Computed values

H-terminated Si(111) except at the reaction site, reaction SiH3Cl(g) → SiH2Cl* + H* (dissociative adsorption) at two neighbouring top atoms (bare Si and bare Si), 1.15 nm² simulation cell by r2SCAN+rVV10 (remark: not checked against measurements) -> adsorption energy before reaction (negative if bound) -0.27 eV, reaction energy (from the separated reactants to the product) -2.53 eV
amorphous-phase InGaZnO4, O atom (neighbours Ga at 1.83 Å (which has 4 O), Ga at 1.87 Å (4 O), In at 2.17 Å (6 O)), melt-quench model no. 7, without defects by r2SCAN ΔSCF (remark: not checked against measurements; a learned potential made the glass) -> core-level O 1s binding-energy shift (relative to its element's mean in the defect-free film) 0.04 eV
B-O5Ta2, interstitial chromium by r2SCAN with HSE06 band edges (remark: a lower state may be missing; an unsure finite-size correction) -> zero phonon line (electron capture at charge +4) 3.24 eV, relaxation energy (electron capture at charge +4) 1.08 eV, mean phonon energy (electron capture at charge +4) 73 meV, lower bound on the Huang Rhys factor (electron capture at charge +4) 14.8, classical barrier to nonradiative capture (electron capture at charge +4) 1.08 eV, emission width at 300 K (electron capture at charge +4) 0.70 eV
α-cristobalite SiO2(101) with 4.9 single Si-OH groups per nm², reaction Al-O-H* + Hf(NMe2)4 → Al-O-Hf(NMe2)3* + HNMe2 (next cycle's ligand exchange; following O-H* + AlMe3 → O-AlMe2* + CH4 and then O-AlMe2* + H2O → O-AlMe(OH)* + CH4 and then O-AlMe(OH)* + H2O → O-Al(OH)2* + CH4; the grafted Al is bonded to one O and one OH of the surface), 1.63 nm² simulation cell by r2SCAN+rVV10 (remark: other bonds change too) -> length of the new Hf-O bond in the product 1.96 Å
Cu in Fm-3m, Ta-B pair (Ta on Cu's site and interstitial B), 108-site supercell, 2.16 Å apart, sharing 4 host neighbours, B beside 5 Cu by r²SCAN (remark: not checked against measurements; the lone B has another site of nearly the same energy) -> binding energy (positive if they attract) 0.219 eV
bare (-111) surface of monoclinic ZrO2, C atom (in C3H9Si; bonded to 3 H and Si; one of 3 alike) of the adsorbed product of the step SiMe3(NMe2) → SiMe3* + NMe2*, adsorbed at an areal density of 0.75/nm² by PBEsol ΔSCF on r2SCAN+rVV10 geometries (remark: its lab check passed, but had no case like this; the product may have lower forms) -> core-level C 1s binding energy (from the vacuum level of the adsorbate-free surface, calibrated to one measured line) 289.41 eV
L12 HfIr3 by PBEsol + Boltzmann transport (remark: the same calculation in r2SCAN missed its lab check) -> electron mean free path at 295 K, as ρλ over the phonon-limited resistivity 7.36 nm, current-weighted electron mean free path at 295 K 9.66 nm
amorphous InGaZnO_x (In/Ga/Zn molar ratio 5/1/3), O atom (bonded to 1 In and 3 Zn; 2.95 Å from the defect) at interstitial H (charge -1; as H on metal; nearest metals Zn at 1.6 Å, Zn at 1.7 Å, Zn at 2.9 Å, In at 2.9 Å and Ga at 3.0 Å) by LAK on r2SCAN geometries (remark: such values missed their lab check; a learned potential made the glass; usually not the lowest form at this charge; the sign means little, as η is near 1) -> quadrupole coupling C_Q of ¹⁷O -1.76 MHz
Si-O• defect near the SiO2/Si(111) interface in interface model 2, 0.7 Å from interface 2 on the amorphous SiO2 side by r²SCAN (remark: one site in one model; the same calculation in HSE06 missed its lab check) -> transition level above valence band of Si (0/-1) 0.16 eV
bare GaAs(110), O atom (bonded to H and C, and to Ga of the surface) of intact adsorbed EtOH, coverage 0.74 per nm² by r2SCAN+rVV10 -> bond length O-H 0.98 Å, bond length O-C 1.45 Å, bond length O-Ga (to the surface) 2.08 Å, height above the adsorbate-free surface's top heavy atom 1.0 Å
P21/c HfO2 co-doped with 6.25% Y and 3.12% Ti on the cation sublattice, charge-compensated by vacancies on 1.56% of O sites, σ = 0, single SQS configuration, Hf29Y2TiO63 by r2SCAN+rVV10 (remark: not checked against measurements) -> shortest edge of the pseudocubic cell 5.119 Å, middle edge of the pseudocubic cell 5.187 Å, longest edge of the pseudocubic cell 5.270 Å
β-Si3N4 in P63/m, Cd on Si's site, net spin 1 μB at charge +1 and 2 μB at charge 0 by HISS + one-dimensional multiphonon theory with HSE06 coupling (remark: the spin is unsure; a lower electronic state was found; one vibration describes it poorly; the carrier changes its orbital on the way; from an extrapolated curve; such values missed their lab check badly, and real capture can be far faster) -> direct multiphonon capture cross-section at 300 K (hole capture at charge 0) 3.3e-24 cm²
organosilicate glass (SiCOH) with two methyl groups to three Si (modelled as Si27C18O45H54), reaction Si-CH3 + HCl → Si-Cl + CH4 of one molecule with one Si-CH3 bond, at one 1.85 Å bond picked as typical, with the attacked Si bonded to 3 O and 1 C, and the leaving C to 3 H and 1 Si at angles of 108°, 112° and 113° to the bond by r2SCAN+rVV10 (remark: the glass is a bond-switching model) -> theoretical gap of the cell at Γ (before the molecule comes) 6.13 eV, theoretical gap of the cell at Γ (with the molecule beside it, before it reacts) 6.13 eV, theoretical gap of the cell at Γ (at the transition state) 4.05 eV, theoretical gap of the cell at Γ (in the product) 6.12 eV
gas-phase reaction ZrF3(OH) → ZrF2(OH) + F by a collision-limit estimate on ωB97M-V//PBE0-D3(BJ) (remark: not checked against measurements) -> log10 of an upper bound on the high-pressure rate constant in s⁻¹ (200 °C) -54.5, log10 of an upper bound on the high-pressure rate constant in s⁻¹ (300 °C) -42.1, log10 of an upper bound on the high-pressure rate constant in s⁻¹ (400 °C) -33.3
gaseous CHF2CFOCH2CF3 by ωB97M-V//ωB97X-D3(BJ) (remark: not checked against measurements) -> adiabatic ionization energy 7.49 eV
pair of neutral Te and Os atoms in vacuum, lowest unrestricted SCF solution located by scalar-relativistic r2SCAN -> expectation value of S² (1.5 Å apart) 0.00, expectation value of S² (1.6 Å apart) 0.00, expectation value of S² (1.8 Å apart) 2.02, expectation value of S² (2 Å apart) 2.04, expectation value of S² (2.2 Å apart) 6.04